Simulation summary

harmonic transition-state theory on RPBE//rev-vdW-DF2 gives C2H4(a) → CH2CH(a) + H(a) on CoSi2(110)-Co/Si a decadic logarithm of the forward rate coefficient in s⁻¹ at 200 °C of 0.3, a decadic logarithm of the forward rate coefficient in s⁻¹ at 300 °C of 2.5, a decadic logarithm of the forward rate coefficient in s⁻¹ at 400 °C of 4.1, a log10(k_rev/s⁻¹) at 300 °C, per site at unit coverages of 5.5 and a base-10 logarithm of the reactive sticking coefficient at 300 °C of -7.6.
harmonic transition-state theory on RPBE//rev-vdW-DF2 gives the H-elimination step cyclo[CH(O)CHCH2CH2CHCH]* → cyclo[CH(O)CHCH2CHCHCH]* + H* on an Ir(111) slab a decadic logarithm of the forward rate coefficient in s⁻¹ at 200 °C of 10.1, a decadic logarithm of the forward rate coefficient in s⁻¹ at 300 °C of 10.6, a decadic logarithm of the forward rate coefficient in s⁻¹ at 400 °C of 11.0 and a log10(k_rev/s⁻¹) at 300 °C, per site at unit coverages of 4.7.
harmonic transition-state theory on rev-vdW-DF2 gives the elementary step cyclo[C(C(C)(CH2))CHCHCCHCH]* + O* -> cyclo[C(C(C)(CH))CHCHCCHCH]* + OH* on the Ru(10-11) surface (remark: this method missed its lab check on barriers) a log10 of the forward rate constant in s⁻¹ at 200 °C, per site at unit coverages of -3.2, a log10 of the forward rate constant in s⁻¹ at 300 °C, per site at unit coverages of -0.3, a log10 of the forward rate constant in s⁻¹ at 400 °C, per site at unit coverages of 1.8 and a log10(k_rev/s⁻¹) at 300 °C, per site at unit coverages of 4.0.
harmonic transition-state theory on RPBE//rev-vdW-DF2 gives the reaction H2* → 2 H* on Ni/Si-terminated NiSi(111) precovered with 2.6 Si per nm² (1.16 nm² cell) a decadic logarithm of the forward rate coefficient in s⁻¹ at 200 °C of 3.5, a decadic logarithm of the forward rate coefficient in s⁻¹ at 300 °C of 4.5, a decadic logarithm of the forward rate coefficient in s⁻¹ at 400 °C of 5.1, a log10(k_rev/s⁻¹) at 300 °C, per site at unit coverages of 3.2 and a base-10 logarithm of the reactive sticking coefficient at 300 °C of -7.2.
harmonic transition-state theory on rev-vdW-DF2 gives the reaction RhF* → Rh* + F* on Rh(111) (remark: this method missed its lab check on barriers) a decadic logarithm of the forward rate coefficient in s⁻¹ at 200 °C of 4.7, a decadic logarithm of the forward rate coefficient in s⁻¹ at 300 °C of 6.1, a decadic logarithm of the forward rate coefficient in s⁻¹ at 400 °C of 7.0 and a log10(k_rev/s⁻¹) at 300 °C, per site at unit coverages of 11.8.
harmonic transition-state theory on r2SCAN+rVV10//rev-vdW-DF2 predicts that CH2CH(a) → C2H2(a) + H(a) on CoAl(110)-Al/Co (remark: the same calculation in rev-vdW-DF2 missed its lab check on barriers; the slab's lower magnetic state isn't used) has a decadic logarithm of the forward rate coefficient in s⁻¹ at 200 °C of 9.0, a decadic logarithm of the forward rate coefficient in s⁻¹ at 300 °C of 9.7, a decadic logarithm of the forward rate coefficient in s⁻¹ at 400 °C of 10.2 and a log10(k_rev/s⁻¹) at 300 °C, per site at unit coverages of 0.0.
harmonic transition-state theory on r2SCAN+rVV10//rev-vdW-DF2 predicts that NHNH* → NHN* + H* on Mo(110) (remark: the same calculation in rev-vdW-DF2 missed its lab check on barriers) has a decadic logarithm of the forward rate coefficient in s⁻¹ at 200 °C of 2.3, a decadic logarithm of the forward rate coefficient in s⁻¹ at 300 °C of 4.3, a decadic logarithm of the forward rate coefficient in s⁻¹ at 400 °C of 5.7, a log10(k_rev/s⁻¹) at 300 °C, per site at unit coverages of -1.8 and a base-10 logarithm of the reactive sticking coefficient at 300 °C of 0.0.
harmonic transition-state theory on RPBE//rev-vdW-DF2 predicts that Al(CH2CHCH2)(N(CH3)2)* → Al(CH2CHCH2)* + N(CH3)2* on Al/Ni-terminated NiAl(110) (remark: the saddle has no imaginary mode on a rigid slab) has a decadic logarithm of the forward rate coefficient in s⁻¹ at 200 °C of 4.8, a decadic logarithm of the forward rate coefficient in s⁻¹ at 300 °C of 6.4, a decadic logarithm of the forward rate coefficient in s⁻¹ at 400 °C of 7.5 and a log10(k_rev/s⁻¹) at 300 °C, per site at unit coverages of 11.8.
harmonic transition-state theory on r2SCAN+rVV10//rev-vdW-DF2 predicts that the dissociation of adsorbed SiCl2 into adsorbed SiCl and Cl on the Si-terminated (111) surface of C54-phase TiSi2 with 17.6 preadsorbed Si atoms per nm² (1.36 nm² cell) (remark: the same calculation in rev-vdW-DF2 missed its lab check on clean surfaces' barriers; the surface itself rearranges; the layer rearranges into a lower form than its reference; the layer has a lower arrangement that the search missed; the search may have missed a lower arrangement of the layer) has a decadic logarithm of the forward rate coefficient in s⁻¹ at 200 °C of 3.6, a decadic logarithm of the forward rate coefficient in s⁻¹ at 300 °C of 5.2 and a decadic logarithm of the forward rate coefficient in s⁻¹ at 400 °C of 6.4.
harmonic transition-state theory on RPBE//rev-vdW-DF2 predicts that the surface reaction CH3CH2CH2C(a) → CH3CH2CHC(a) + H(a) on the Si termination of hexagonal MoSi2(10-11) has a decadic logarithm of the forward rate coefficient in s⁻¹ at 200 °C of 8.4, a decadic logarithm of the forward rate coefficient in s⁻¹ at 300 °C of 9.1, a decadic logarithm of the forward rate coefficient in s⁻¹ at 400 °C of 9.7 and a log10(k_rev/s⁻¹) at 300 °C, per site at unit coverages of 8.1.
harmonic transition-state theory on optB88-vdW//rev-vdW-DF2 predicts that the reaction Ir(CH3)(CO)3* → Ir(CO)3* + CH3* on Al/Ir-terminated IrAl(110) (remark: the same calculation in rev-vdW-DF2 missed its lab check on barriers) has a decadic logarithm of the forward rate coefficient in s⁻¹ at 200 °C of 2.7, a decadic logarithm of the forward rate coefficient in s⁻¹ at 300 °C of 4.5, a decadic logarithm of the forward rate coefficient in s⁻¹ at 400 °C of 5.7 and a log10(k_rev/s⁻¹) at 300 °C, per site at unit coverages of 1.9.
harmonic transition-state theory on optB88-vdW//rev-vdW-DF2 gives the reaction Al(Me-amd)(C2H5)* → Al(Me-amd)* + C2H5* on Al-terminated θ-CuAl2(001) (Me-amd: N,N'-dimethylacetamidinate) (remark: the same calculation in rev-vdW-DF2 missed its lab check on barriers) a decadic logarithm of the forward rate coefficient in s⁻¹ at 200 °C of 3.4, a decadic logarithm of the forward rate coefficient in s⁻¹ at 300 °C of 5.0, a decadic logarithm of the forward rate coefficient in s⁻¹ at 400 °C of 6.1 and a log10(k_rev/s⁻¹) at 300 °C, per site at unit coverages of 7.2.